Computed values

Within r²SCAN+rVV10, Pb3Ga8 (Immm, #71) is found to have a mean atomic volume of 22.1 Å³ per atom. ordered W0.5Mo0.5O3 (Pmn21, #31) (+2% biaxial (010) strain at constant perpendicular cell length) was studied in r²SCAN+rVV10, where its conduction-band effective mass equals 1.06 m₀. Within Stillinger-Weber (force field), Cd4SSe2Te (Pm, #6) ((001) biaxial strain, ε = -2%) is found to have a ΔE vs. the undeformed cell of 7.355 meV atom⁻¹ and an average in-plane normal stress (+ tensile, − compressive) of -2.126 GPa. Within DFT (LDA), ScAlTa2O8 (Imm2, #44) is found to have a calculated Eg (direct) of 2.583 eV. Within DFT (LDA), RuPtCu2Al8 (C222, #21) is found to have a formation energy of -0.38 eV per atom. Within DFT (PBEsol), Ag2CuSn (P3m1) is found to have a formation energy of 0.15 eV per atom. KRbAu2 (Fm-3m) (-1.6% biaxial strain in the (001) plane) was studied in MACE-MPA-0 (machine-learned potential), where its ΔE vs. the undeformed cell equals 1.331 meV atom⁻¹ and its average in-plane normal stress (+ tensile, − compressive) equals -0.395 GPa. Ta3VC4 (C2/m, #12) (C2/m ordering) was studied in RPBE, where its calculated E_gap equals 0.00 eV. Ca5ZnO6 (P-6m2) (+3% biaxial strain in the (0001) plane, other dimensions held) was studied in PET-OMat-S (machine-learned potential), where its ΔE vs. the undeformed cell equals 15.93 meV atom⁻¹ and its average in-plane normal stress (+ tensile, − compressive) equals 4.878 GPa. SnMoSSe3 (P3m1, #156) was studied in MACE-MPA-0 (machine-learned potential) (remark: doubtful: it includes the strain energy of another functional's geometry), where its formation energy equals -0.26 eV per atom. Within MACE-MPA-0+D3(BJ) (machine-learned potential), MgZnCl4 (P2/m) is found to have a shear modulus (VRH average) of 11.60 GPa, a modulus of elasticity (Hill average) of 29.11 GPa and a Voigt-Reuss-Hill Poisson ratio ν_VRH of 0.255. SnSi9 (R3m) was studied in GFN1-xTB (tight binding), where its lowest q = 0 optical phonon frequency ν_opt (minus sign if imaginary) equals 42.18 cm⁻¹.